{"formula": "(101)-oriented alpha-cristobalite SiO2 with 4.9 Q3 Si-OH surface sites per nm²", "case": "band of the symmetric O-C stretch of CH bonded to two O (one mode per cell) at the reacting site after the step O-Ru(C5H5)* + HCOOH → O-Ru(O2CH)* + CpH (earlier: RuCp2 binds at O-H and loses Cp as CpH), 1.6 nm² cell", "xc": "rev-vdW-DF2", "remark": "such values missed their lab check in r2SCAN+rVV10; the product may have lower forms", "harmonic frequency [cm⁻¹]": 1316}